Formula; System; Theory; Remark; Result
amorphous InGaZnO4 (cooled at 270 K/ps); "In atom (bonded to 4 O and 1 H; to 5 O without the defect; 1.94 Å from the defect) at an O vacancy holding one H (charge +1; as H on metal; the missing O was bonded to 2 In and 1 Ga; nearest metals Ga at 1.5 Å, In at 2.2 Å, In at 2.7 Å, Ga at 3.5 Å and Ga at 3.6 Å)"; HSE06 on r2SCAN geometries; "such values missed their lab check, which had only other elements; a learned potential made the glass"; ¹¹⁵In nuclear quadrupole coupling constant (C_Q) -129 MHz
Ru (0001), bare; "reaction Ru(tmm)(CO)3 → Ru(tmm)(CO)2* + CO* (Ru(tmm)(CO)3 = tricarbonyl(trimethylenemethane)ruthenium) at a full inhibitor layer of butylamine (bound by BuNH2 → C4H10N* + ½ H2; 2.5 per nm²), 1.57 nm² cell, gas at 10 Pa"; transition-state theory on rev-vdW-DF2//r2SCAN+rVV10; "not checked against measurements; from a constrained structure, not a true saddle; the inhibitors move aside, over an unknown barrier; the rate leaves out the wait in a deeper state, so may be far too fast; the top may be a constrained point on the way into the layer; with estimated vibrations"; "log10 of the net turnover frequency in s⁻¹ at 150 °C, neglecting competing reactions -8.9; log10 of the net turnover frequency in s⁻¹ at 250 °C, neglecting competing reactions -7.4; log10 of the net turnover frequency in s⁻¹ at 350 °C, neglecting competing reactions -6.3"